{"formula": "Mg₃La₄Y", "sg": "P4/mmm", "case": "Lu substituting for Y, 1 of 4 replaced", "xc": "r2SCAN meta-GGA", "electronic DOS in a window of about ±0.4 eV centered on the Fermi energy [states/eV per atom]": 1.145}
{"formula": "In₄GaAlSb₆", "sg": "C2", "case": "Cd substituting for In (site 2 of 4), 1 of 12 replaced", "xc": "r2SCAN meta-GGA", "electronic DOS in a window of about ±0.4 eV centered on the Fermi energy [states/eV per atom]": 0.367}
{"formula": "CaRhSi", "sg": "P4/nmm", "case": "In substituting for Si, 1 of 8 replaced", "xc": "r2SCAN meta-GGA", "electronic DOS in a window of about ±0.4 eV centered on the Fermi energy [states/eV per atom]": 0.484}
{"formula": "ordered Ba₀.₈₇₅Ca₀.₁₂₅", "sg": "Fm3̄m", "xc": "vdW-DF2", "electronic DOS in a window of about ±0.4 eV centered on the Fermi energy [states/eV per atom]": 1.759}
{"formula": "NaLi₃PtO₄", "sg": "Cm", "xc": "DFT (PBEsol)", "remark": "doubtful: a missing or small moment may come from starting with too little spin, or none", "electronic DOS in a window of about ±0.4 eV centered on the Fermi energy [states/eV per atom]": 0.712}
{"formula": "1T-TaS₂", "sg": "P3̄m1", "case": "Ru substituting for Ta, 1 of 9 replaced", "xc": "r2SCAN+rVV10", "electronic DOS in a window of about ±0.4 eV centered on the Fermi energy [states/eV per atom]": 0.375}
{"formula": "Ir4CuAl2Ga", "sg": "Fmm2", "xc": "r2SCAN meta-GGA", "electronic DOS in a window of about ±0.4 eV centered on the Fermi energy [states/eV per atom]": 0.357, "mixing enthalpy with respect to I4/mmm Ir₄CuGa₃ and I4/mmm Ir₄CuAl₃ [meV/atom]": 6.049}
{"formula": "D024 TiPt₃", "sg": "P6₃/mmc", "case": "La substituting for Ti (site 2 of 2), 1 of 8 replaced", "xc": "HSE06 hybrid DFT", "electronic DOS in a window of about ±0.4 eV centered on the Fermi energy [states/eV per atom]": 0.293}
{"formula": "BaSi₂", "sg": "P6/mmm", "xc": "HISS+SOC", "electronic DOS in a window of about ±0.4 eV centered on the Fermi energy [states/eV per atom]": 0.405}
{"formula": "Y₂IrNi", "sg": "Fm3̄m", "case": "Hf substituting for Y, 1 of 16 replaced", "xc": "HSE06 hybrid DFT", "electronic DOS in a window of about ±0.4 eV centered on the Fermi energy [states/eV per atom]": 0.437}
{"formula": "Ti₄As₃", "sg": "I4̄3d", "xc": "SOGGA11", "electronic DOS in a window of about ±0.4 eV centered on the Fermi energy [states/eV per atom]": 0.889}
{"formula": "La₂Au₃GaAl₄", "sg": "P4̄m2", "case": "Sn substituting for Al (site 2 of 3), with 12.5% tin", "xc": "HSE06 hybrid DFT", "electronic DOS in a window of about ±0.4 eV centered on the Fermi energy [states/eV per atom]": 0.350}
{"formula": "TiTaSb", "sg": "I4/mmm", "case": "neutral Ti vacancy, 30-atom cell", "xc": "HISS", "electronic DOS in a window of about ±0.4 eV centered on the Fermi energy [states/eV per atom]": 0.436}
{"formula": "SrGa6", "sg": "P4/mmm", "case": "neutral H interstitial, 28-atom cell", "xc": "HSE06 hybrid DFT", "electronic DOS in a window of about ±0.4 eV centered on the Fermi energy [states/eV per atom]": 0.258}
{"formula": "VSn3S6Se2", "sg": "P2/m", "xc": "rVV10", "electronic DOS in a window of about ±0.4 eV centered on the Fermi energy [states/eV per atom]": 0.389, "spin polarization ratio near the Fermi energy [%]": 46.21, "largest single-site spin moment (m_max) [μ_B]": 0.848}
{"formula": "NiAl₈", "sg": "I4/mmm", "case": "neutral antisite Ni on the Al sublattice (next to 11 Al and 1 Ni), 27-site supercell", "xc": "vdW-DF-cx", "electronic DOS in a window of about ±0.4 eV centered on the Fermi energy [states/eV per atom]": 0.435}
{"formula": "A15 Nb₃Sn", "case": "Cd substituting for Nb, 1 of 24 replaced", "xc": "DFT (PBEsol)", "electronic DOS in a window of about ±0.4 eV centered on the Fermi energy [states/eV per atom]": 0.939}
{"formula": "MnFe₈Pt₃", "sg": "Cmmm", "xc": "HSE06 hybrid DFT", "remark": "not the ground state", "electronic DOS in a window of about ±0.4 eV centered on the Fermi energy [states/eV per atom]": 0.369, "spin polarization ratio near the Fermi energy [%]": -58.49, "largest single-site spin moment (m_max) [μ_B]": 3.966}
{"formula": "TaNi2Te3", "case": "sheet", "xc": "v2-sregTM", "electronic DOS in a window of about ±0.4 eV centered on the Fermi energy [states/eV per atom]": 0.530}
{"formula": "Au₁₃Cu₃", "sg": "Amm2", "case": "neutral Au vacancy (site 6 of 7), 32-site supercell", "xc": "vdW-DF3-opt2", "electronic DOS in a window of about ±0.4 eV centered on the Fermi energy [states/eV per atom]": 0.286}
{"formula": "NbW₃S₈", "sg": "Pm", "case": "Cl substituting for S (site 7 of 8), 1 of 32 replaced", "xc": "rVV10", "electronic DOS in a window of about ±0.4 eV centered on the Fermi energy [states/eV per atom]": 0.247}
{"formula": "Ti2NbAl9", "sg": "I4/mmm", "xc": "HSE12", "electronic DOS in a window of about ±0.4 eV centered on the Fermi energy [states/eV per atom]": 0.242}
{"formula": "Heusler ZrCo₂Al", "case": "Pb substituting for Al, 1 of 8 replaced", "xc": "DFT-LDA", "electronic DOS in a window of about ±0.4 eV centered on the Fermi energy [states/eV per atom]": 0.730, "spin polarization ratio near the Fermi energy [%]": 12.98, "total spin moment per cell [μ_B]": 7.681, "largest single-site spin moment (m_max) [μ_B]": 0.579}
{"formula": "CaAg2TeSe4", "sg": "Imma", "xc": "r2SCAN meta-GGA", "electronic DOS in a window of about ±0.4 eV centered on the Fermi energy [states/eV per atom]": 0.365}